Computed values

Mg2ZnO3 (Immm), +1% biaxial strain in the (010) plane
functional: PET-MAD-S 1.6 (machine-learned potential)
energy relative to the unstrained structure: 1.710 meV atom⁻¹
⟨σ_∥⟩ (tension positive): 2.813 GPa

ScIn3O6 (R3, no. 146), uniaxial strain ε = +2% along [11-20]
functional: MACE-MPA-0 (machine-learned potential)
energy relative to the unstrained structure: 2.936 meV atom⁻¹
uniaxial stress (tension positive): 3.712 GPa

FePdNi (Imm2, no. 44), under uniaxial strain of -3% in the [010] direction, other dimensions fixed
functional: MACE-MPA-0 (machine-learned potential)
energy relative to the unstrained structure: 7.944 meV atom⁻¹
uniaxial stress (tension positive): -6.463 GPa

Mo2C (Pbcn, no. 60), (001) in-plane biaxial strain of +1%
functional: MACE-MPA-0 (machine-learned potential)
energy relative to the unstrained structure: 3.574 meV atom⁻¹
⟨σ_∥⟩ (tension positive): 4.581 GPa

ZrTiO4 (I-4m2, no. 119), (001) in-plane biaxial strain of +1%
functional: rigid-ion Morse (force field)
energy relative to the unstrained structure: 3.222 meV atom⁻¹
⟨σ_∥⟩ (tension positive): 3.954 GPa

Ti6BSi2 (P-62m), +3% biaxial strain in the (0001) plane, other dimensions held
functional: PET-OMAD-S (machine-learned potential)
energy relative to the unstrained structure: 26.29 meV atom⁻¹
⟨σ_∥⟩ (tension positive): 9.069 GPa

CdZn3O4 (Pm, no. 6), (001) in-plane biaxial strain of +3%
functional: PET-MAD-S 1.6 (machine-learned potential)
energy relative to the unstrained structure: 11.03 meV atom⁻¹
⟨σ_∥⟩ (tension positive): 4.650 GPa

Ce3TaO6Cl3 (P63/m), +0.8% biaxial strain in the (0001) plane
functional: PET-OMat-S (machine-learned potential)
energy relative to the unstrained structure: 0.913 meV atom⁻¹
⟨σ_∥⟩ (tension positive): 1.143 GPa

GaAlO3 (Cm), +1.5% biaxial strain in the (001) plane
functional: PBEsol
energy relative to the unstrained structure: 4.648 meV atom⁻¹
⟨σ_∥⟩ (tension positive): 5.258 GPa

ceria (CeO2), +4.5% shear, axes [110] and [001]
functional: RPBE
energy relative to the unstrained structure: 3.676 meV atom⁻¹
τ: 1.855 GPa

Hf2SSe2Te (P3m1, no. 156), +2.25% shear, axes [11-20] and [0001]
functional: r2SCAN+D3(BJ)
energy relative to the unstrained structure: 0.417 meV atom⁻¹
τ: 0.238 GPa

MgZnO2 (P3m1, no. 156), (0001) in-plane biaxial strain of +1.2%
functional: rigid-ion Morse (force field)
energy relative to the unstrained structure: 1.447 meV atom⁻¹
⟨σ_∥⟩ (tension positive): 1.537 GPa

Sn3GeO8 (C2/m, no. 12), uniaxial strain ε = -1.5% along [100]
functional: MACE-MPA-0 (machine-learned potential)
energy relative to the unstrained structure: 1.139 meV atom⁻¹
uniaxial stress (tension positive): -2.018 GPa

HfTi2V3N6 (C2/m, no. 12), uniaxial strain ε = +2% along [001]
functional: PET-OMAD-S (machine-learned potential)
energy relative to the unstrained structure: 4.972 meV atom⁻¹
uniaxial stress (tension positive): 8.146 GPa

Pb2HfSnO6 (P4/m, no. 83), ε_biax = -2.25% in the (001) plane, all other strains zero
functional: PBEsol
energy relative to the unstrained structure: 17.45 meV atom⁻¹
⟨σ_∥⟩ (tension positive): -9.347 GPa

Fe3CoPt3Ni5 (Pmmm, no. 47), +1.5% shear, axes [001] and [100]
functional: PET-OMat-S (machine-learned potential)
energy relative to the unstrained structure: 1.264 meV atom⁻¹
τ: 2.243 GPa

Sr2AlTaO6 (P4/mmm), +1% biaxial strain in the (001) plane
functional: SevenNet-l3i5 (machine-learned potential)
energy relative to the unstrained structure: 2.644 meV atom⁻¹
⟨σ_∥⟩ (tension positive): 3.379 GPa

Pb2NbZrO6 (P4/mmm, no. 123), (001) in-plane biaxial strain of -1.5%
functional: PET-MAD-S 1.6 (machine-learned potential)
energy relative to the unstrained structure: 7.500 meV atom⁻¹
⟨σ_∥⟩ (tension positive): -5.986 GPa

zinc-blende ZnS (F-43m), -0.5% biaxial strain in the (001) plane
functional: CHGNet 0.3.0 (machine-learned potential)
energy relative to the unstrained structure: 0.197 meV atom⁻¹
⟨σ_∥⟩ (tension positive): -0.434 GPa

Si3C2Ge (I-4m2, no. 119), ε_biax = -4.5% in the (001) plane, all other strains zero
functional: LDA
remark: doubtful
energy relative to the unstrained structure: 63.79 meV atom⁻¹

ZnSiN2 (P3m1, no. 156), uniaxial strain ε = +0.5% along [0001]
functional: WC
energy relative to the unstrained structure: 0.244 meV atom⁻¹
uniaxial stress (tension positive): 1.787 GPa

MgZn5O6 (P3m1, no. 156), uniaxial strain ε = -2% along [1-100]
functional: PBEsol
energy relative to the unstrained structure: 1.907 meV atom⁻¹

LaRe3Si2 (P6/mmm), +3% biaxial strain in the (0001) plane
functional: PET-OMAD-S (machine-learned potential)
energy relative to the unstrained structure: 31.07 meV atom⁻¹
⟨σ_∥⟩ (tension positive): 9.022 GPa

HfZrCN (P2/m), -1.5% uniaxial strain along [001], other dimensions held
functional: MACE-MPA-0 (machine-learned potential)
energy relative to the unstrained structure: 4.506 meV atom⁻¹
uniaxial stress (tension positive): -7.943 GPa